First-principles data

Q: What does rev-vdW-DF2 give for Al(CH₃)₃I adsorbed on η2-CuAl(001) terminated by Al and Cu (axes b < c < a)?
A: The shortest bond from adsorbate C to surface Al is 2.08 Å, the shortest bond from adsorbate I to surface Al is 2.87 Å, the longest Al-C bond length within the adsorbate is 2.23 Å and the Al-I bond length within the adsorbate is 2.71 Å.